Q: What does DFT-PBEsol give for TlNaSeTe in I2_12_12_1?
A: The bulk modulus is 20 GPa.

Task: estimate the DFT-PBEsol result for Al3Ag2LiTe6 in P31m.
Answer: bulk modulus 50 GPa

Task: estimate the DFT-PBEsol result for Cd2HgS2Te in P3m1.
Answer: bulk modulus 52 GPa

Q: What does DFT-PBEsol give for Mo5TiSb2 in P-4m2?
A: The bulk modulus is 224 GPa.

Q: What does PET-OMAD-S (machine-learned potential) give for Be2SrPAs in I4mm?
A: The bulk modulus is 73 GPa.

Q: What does MACE-MPA-0 (machine-learned potential) give for ordered Cd0.75Hg0.25SbAs0.5P0.5 in Cm?
A: The bulk modulus is 20 GPa.

Q: What does DFT-PBEsol give for Zn4Pd2GaAl in P-6m2?
A: The bulk modulus is 121 GPa.

Task: estimate the DFT-PBEsol result for Li2Ba2BiAs in P-6m2.
Answer: bulk modulus 34 GPa

Task: estimate the PET-OMat-S (machine-learned potential) result for ZnScY2 in P4mm.
Answer: bulk modulus 48 GPa

Q: What does DFT (LDA) give for CsBrCl2 in R-3m?
A: The bulk modulus is 22 GPa.

Q: What does rVV10 give for ordered TiSSe0.5Te0.5 in P3m1?
A: The bulk modulus is 39 GPa.

Q: What does DFT-PBEsol give for AlNi4Ge3 in Im-3m?
A: The bulk modulus is 159 GPa.